DFT results

| compound | symmetry | case | theory | remark | result |
|---|---|---|---|---|---|
| Co6PdNi | P3m1, trigonal | copper-on-cobalt substitution (Cu(Co)) (site 5 of 6), 4.17% Cu doping | HSE12s | doubtful: the cells may be in different spin or electronic states, so their differences needn't come from the stated change | DOS within ~0.4 eV of E_F 0.237 states/eV per atom; spin polarization near the Fermi level -14.68 %; total magnetization of the cell 53.69 μB; largest local magnetic moment (spin contribution) 2.428 μB |
| Au2Cu8Si | C2/m, monoclinic | - | PBEsol | - | calculated E_g 0.00 eV |